Crystal; Space group; Case; Method; Remark; Result
parallel AbC BcA-stacked bilayer CaCl2 (CdI2-type); -; sites lettered from the bottom, anions in capitals; HSE06 on r2SCAN+rVV10 geometries; not checked against measurements; "valence band maximum relative to the vacuum above (at 0.19 of the way from Γ to K) -8.989 eV; share of the valence band maximum on layer 1 from the bottom 50 %; share of the valence band maximum on layer 2 from the bottom 50 %; conduction band minimum relative to the vacuum above (at M) -1.908 eV; share of the conduction band minimum on layer 1 from the bottom 50 %; share of the conduction band minimum on layer 2 from the bottom 50 %"
amorphous InGaZnO_x (In/Ga/Zn molar ratio 1/2/1); -; "H atom (of a hydroxyl; nearest O at 0.979 and 1.91 Å; its O has Zn at 1.95 Å (which has 4 O), Zn at 1.95 Å (4 O), In at 2.64 Å (4 O)) at interstitial H (charge -1; as a hydroxyl; nearest metals Zn at 2.3 Å, Zn at 2.4 Å, Ga at 2.6 Å, Zn at 2.8 Å and Ga at 3.1 Å)"; HSE06 on r2SCAN geometries; "such values missed their lab check, which had only other elements; a learned potential made the glass; metals trap two of the electrons, and in HSE06 such forms are almost never as stable as charge +1"; "quadrupole coupling C_Q of ²H 0.252 MHz; field-gradient asymmetry η 0.10"
interstitial H near the interface of SiO2 on relaxed Si0.5Ge0.5(001); -; 8.6 Å into the Si0.5Ge0.5 from interface 1, bonded to 2 Si at charge +1, bonded to 1 Si at charge -1; HISS; "one site in one model; a metastable level in HSE06; the same calculation in HSE06 missed its lab check"; "transition level above valence band of Si0.5Ge0.5 (+1/0) 0.86 eV; transition level above valence band of Si0.5Ge0.5 (0/-1) 0.35 eV"
ordered In0.25Al0.75As; P-43m, No. 215; C interstitial defect, an ordered alloy, with the pure elements as reservoirs; rev-vdW-DF2 with HSE06 band edges; "a lower state may be missing; not checked against measurements"; "formation energy with Fermi level in mid gap 4.04 eV; most stable charge with Fermi level in mid gap 0.00 e"
hydrogen at an interstitial site near the junction of orthorhombic-phase HfO2(100) and amorphous SiO2; -; 1.5 Å into the amorphous SiO2 from interface 2, bonded to 1 O at charge +1, bonded to 1 Hf + 1 Si at charge -1; hybrid DFT (HSE06); "one site in one model; shallow levels aren't counted; its depth differs with its charge"; "stable charge with the Fermi level at the VBM of orthorhombic HfO2 1 e; stable charge with the Fermi level at the CBM of orthorhombic HfO2 -1 e"
polar orthorhombic (Pca21) ZrO2 with Pr on 12.5% of the cation sites and compensating vacancies on 3.12% of the O sites; -; stress-free, one quasi-random Zr28Pr4O62 cell; hybrid DFT (HSE06); the polar phase is strongly distorted; "mean static permittivity (at fixed strain) 29.5; static permittivity along the long axis a (at fixed strain) 22.8; static permittivity along b (at fixed strain) 30.4; static permittivity along the polar axis c (at fixed strain) 35.2"
the gas-phase addition OsO4 + H2S → OsO3(OH)(SH); -; -; ωB97M-V//ωB97X-D3(BJ); not checked against measurements; "reaction enthalpy at 298 K 54.0 kJ/mol; Gibbs energy of reaction at 100 °C and 1 bar 103.3 kJ/mol; Gibbs energy of reaction at 200 °C and 1 bar 116.3 kJ/mol; Gibbs energy of reaction at 300 °C and 1 bar 129.1 kJ/mol; Gibbs energy of reaction at 400 °C and 1 bar 141.7 kJ/mol"
protonolysis reaction BCl(NH2)2(g) + NH3(g) → B(NH2)3(g) + HCl(g); -; -; PW6B95-D3(BJ)//ωB97X-D3(BJ); -; reaction enthalpy at 298 K 16.8 kJ/mol
h-boron nitride; P6_3/mmc, No. 194; defect pair of C at the N position and a B-on-N antisite defect, at the measured lattice, charge +1, atom: N with 3 B at 1.45 to 1.49 Å, 2.8 Å from the defect; HSE06 ΔSCF on r2SCAN geometries; such values missed their lab check; core-level N 1s binding-energy shift (relative to the perfect crystal) 1.28 eV
the gas-phase ligand exchange WH2Cp2 + Al(N(CH3)2)3 → WH(N(CH3)2)Cp2 + AlH(N(CH3)2)2; -; -; ωB97M-V//ωB97X-D3(BJ); not checked against measurements; "reaction enthalpy at 298 K 106.1 kJ/mol; Gibbs energy of reaction at 100 °C and 1 bar 100.1 kJ/mol; Gibbs energy of reaction at 200 °C and 1 bar 98.2 kJ/mol; Gibbs energy of reaction at 300 °C and 1 bar 96.2 kJ/mol; Gibbs energy of reaction at 400 °C and 1 bar 94.1 kJ/mol"
ordered Hf0.5Zr0.5O2; Pc, No. 7; S at the O position, polar orthorhombic phase, Hf and Zr in alternate (001) planes, charge +2, at a 3-fold site of O, C1 symmetry; PBEsol at r2SCAN's lattice; -; bond length S-O (at the defect) 1.702 Å
GaAlAs2 (P-4m2) with Cd on 12.5% of the Ga sites (1.4×10²¹ cm⁻³); -; ordered alloy, periodic array of neutral dopants, at the undoped r2SCAN lattice, no spin-orbit coupling; LAK on r2SCAN geometries; the same calculation in HSE06 missed its lab check; "rise of the absorption edge (undoped host with as many holes in rigid bands) 0.330 eV; optical effective mass (undoped host with as many holes in rigid bands) 0.526 m_e; unscreened plasma energy (undoped host with as many holes in rigid bands) 1.89 eV"
*CH2C → *CHC + *H over Ir(100); -; -; rev-vdW-DF2; -; "C-H distance in the transition state (breaking bond) 1.44 Å; magnitude of the transition state's imaginary frequency (rigid slab) 689 cm-1; net Bader charge on the adsorbate in the transition state -0.39 e; zero-point correction to the forward barrier -0.13 eV"
a-InGaZnO4 (cooling rate 270 K/ps); -; "O vacancy holding one H (charge 0; as H on metal; the missing O was bonded to 1 In and 3 Zn; nearest metals Zn at 1.9 Å, Zn at 2.1 Å, Zn at 2.3 Å, In at 2.5 Å and Ga at 3.7 Å)"; HSE06 on r2SCAN geometries; "not checked against measurements; a learned potential made the glass; the structure isn't a minimum in HSE06; this form is never the stable one in HSE06"; "standard deviation of the whole ESR pattern from In, Ga and H hyperfine splittings 563.4 mT; standard deviation of the whole ESR pattern from In, Ga and H hyperfine splittings (without the nucleus that adds most) 29.2 mT; participation ratio of the spin (as a share of a cell of about 170 atoms) 0.028"
an extra Co atom in amorphous MgAl2O4; -; charge +3, mean over cells' lowest sites; DFT (r2SCAN); a learned potential made the glass; "Bader charge of Co 1.58 e; net spin moment 4 μB"
HfO2; Pca21; Al on Hf's site next to Si on Hf's site, charge 0, spin 1/2, about C1 symmetry, nucleus: Hf with 7 O at 2.05 to 2.41 Å, 2.41 Å from the atom with the most spin; r2SCAN on HSE06 geometries; "a lower, rearranged state exists; the electron may be partly the host's own"; net spin on the atom (in its Voronoi cell) -0.006 electrons
amorphous InGaZnO_x (In/Ga/Zn molar ratio 3/1/1); -; "In atom (bonded to 5 O; 2.51 Å from the defect) at interstitial H (charge +1; as a hydroxyl; nearest metals In at 2.5 Å, Ga at 2.6 Å, In at 2.7 Å, In at 2.7 Å and In at 2.7 Å)"; HSE06 on r2SCAN geometries; "such values missed their lab check, which had only other elements; a learned potential made the glass; the sign means little, as η is near 1"; quadrupole coupling C_Q of ¹¹⁵In 223 MHz
amorphous InGaZnO_x (In/Ga/Zn molar ratio 1/4/1); -; "O atom (of a hydroxyl; neighbours Ga at 1.94 Å (which has 5 O), In at 2.09 Å (5 O); H at 0.987 Å; 0.99 Å from the defect) at interstitial H (charge +1; as a hydroxyl; nearest metals Ga at 2.4 Å, Ga at 2.6 Å, In at 2.6 Å, Ga at 2.8 Å and Ga at 2.9 Å)"; r2SCAN with half a core hole; "such values missed their lab check; a learned potential made the glass; includes a lasting rearrangement of the glass"; "shift of the onset of the O K-edge absorption (relative to the same atom without the defect) 1.64 eV; shift of the centroid of the O K-edge absorption (relative to the same atom without the defect) 1.93 eV"
In_i in amorphous Zr2Al2O7; -; charge +3, mean over cells; DFT (r2SCAN); a learned potential made the glass; "Bader charge of In (at the transition state of migration) 1.96 e; net spin moment (at the transition state of migration) 0.0 μB; distance from In to its nearest atom (at the transition state of migration) 1.98 Å; strain energy of the glass (at the transition state of migration) 8.76 eV"
H-H bond scission in adsorbed H2 to give 2 H* on Rh(211) precovered by 7.5 O nm⁻²; -; 1.07 nm² cell; RPBE//rev-vdW-DF2; any barrier to entering the layer is left out; energy of the transition state relative to the gas-phase reactant -0.03 eV
cubic diamond (carbon); -; substitutional Cl, net spin 2 μB at charge +1 and 3 μB at charge 0; DD-r2SCAN + one-dimensional multiphonon theory with HSE06 coupling; "the spin is unsure; from an extrapolated curve; other routes probably dominate; such values missed their lab check badly, and real capture can be far faster"; direct multiphonon capture cross-section at 300 K (electron capture at charge +1) 3.9e-23 cm²
near-interface Al_Si in SiO2/4H-SiC (polar faces); -; 1.4 Å into the 4H-SiC from interface 2, the C face, (000-1), of 4H-SiC against SiO2, at a site bonded to 4 C; hybrid DFT (HSE06); one site in one model; "net spin moment (charge state 0) 1 μB; length of the Al atom's shortest bond, to C (charge state 0) 1.940 Å; intrinsic atomic orbital (IAO) charge of the Al atom (charge state 0) 0.83 e; largest Hirshfeld spin of one atom, on C (charge state 0) 0.34 μB"
the gas-phase silylation NbBr5 + SiH2Cl2 → Nb(SiHCl2)Br4 + HBr; -; -; r2SCAN-D4//ωB97X-D3(BJ); not checked against measurements; activation enthalpy at 298 K (from separated reactants, singlet path) 117.4 kJ/mol
otherwise clean GaAs(111)A-2×2; -; "reaction C(CH3)3* → H* + CH2C(CH3)2(g) (β-hydride elimination; the group's β H atom goes to a surface As atom that is bonded to its site) at two bonded surface atoms (Ga-C(CH3)3 and bare As), 1.66 nm² cell"; r2SCAN+rVV10; -; "Bader charge of the reacting Ga atom at the transition state 0.84 e; Bader charge of the reacting As atom at the transition state -0.44 e; Bader charge of the reacting H atom at the transition state -0.07 e"
reaction Ti(CH3)2Cp2* + H* → Ti(CH3)2(Cp)* + CpH* on Si-terminated C49-TiSi2(021) (axes a < c < b); -; -; rev-vdW-DF2; "the saddle is only one stage's, and another may be higher; the barrier may be far too high, as the path may not begin at the reactant's lowest pose; DFT didn't follow the whole path"; "Ti-C distance in the transition state (breaking bond) 2.55 Å; C-H distance in the transition state (forming bond) 1.12 Å; magnitude of the transition state's imaginary frequency (rigid slab) 256 cm-1; net Bader charge on the adsorbate in the transition state -0.38 e; zero-point correction to the forward barrier -0.07 eV"
gaseous Ge(NHMe)(NEtMe); -; name: (ethylmethylamido)(methylamido)germanium; CCSD(T)//ωB97X-D3(BJ); not checked against measurements; "vertical ionization energy 7.96 eV; adiabatic ionization energy 7.58 eV"
O-doped BP (F-43m, 6.7×10²⁰ cm⁻³, 1.56% of P sites substituted); -; periodic array of neutral dopants, at the undoped r2SCAN lattice, site symmetry 3m, no spin-orbit coupling; TASK on r2SCAN geometries; "not checked against measurements; other states lie between the host-like edges"; calculated gap between the doped cell's filled and empty bands (at the sampled k-points) 0.778 eV
wurtzite aluminum nitride; -; Ta at the Al position, charge +1, 1 unpaired electron, no free-carrier scattering, 1e20 defects/cm³; r2SCAN + T-matrix and Boltzmann transport; "this method missed its lab check on dopants that give free carriers; the defect's scattering is probably a little low; leaves out scattering by the defect's spin or reorientation; the force constants are rough"; "lattice thermal conductivity at 300 K (perpendicular to c) 99.6 W/(m K); lattice thermal conductivity at 300 K (along c) 107 W/(m K)"
β-Si3N4(0001) with 6.0 surface NH2 and 6.0 surface NH species per square nanometre; -; "reaction N-H* + Cu(dmap)2 → N-Cu(dmap)* + Hdmap (first ligand exchange; dmap = 1-dimethylamino-2-propoxo), 1.50 nm² cell"; HSE06-D3(BJ)//r2SCAN+rVV10 with a ωB97M-V cluster correction; not checked against measurements; "adsorption energy before reaction (negative if bound) -0.98 eV; reaction energy (from the separated reactants to the separated products) 0.58 eV; reaction energy (from the separated reactants to the adsorbed products, before desorption) -0.14 eV; desorption energy of the gaseous product 0.72 eV"
rock-salt phase of Al0.67Sc0.33N containing 4.17 at.% Zn (cation basis) and 4.17 at.% O (anion basis); -; stress-free, one quasi-random Al30Sc16Zn2N46O2 cell; HSE06 on r2SCAN+rVV10 geometries; this method missed its lab check; calculated band gap (counting any defect levels) 2.64 eV
gas-phase protolysis TaH3Cp2 + CH3OH → TaH3(CH3O)Cp + CpH; -; -; PW6B95-D3(BJ)//ωB97X-D3(BJ); the same calculation in ωB97M-V missed its lab check on transition metals' reaction enthalpies; reaction enthalpy at 298 K 85.0 kJ/mol
clean Ge(001)-(2×1) surface; -; reaction H2S(g) → SH* + H* (dissociative adsorption) at the two atoms of one dimer (bare Ge and bare Ge), 2.56 nm² cell; rev-vdW-DF2//r2SCAN+rVV10; not checked against measurements; "adsorption energy before reaction (negative if bound) -0.66 eV; reaction energy (from the separated reactants to the product) -1.37 eV"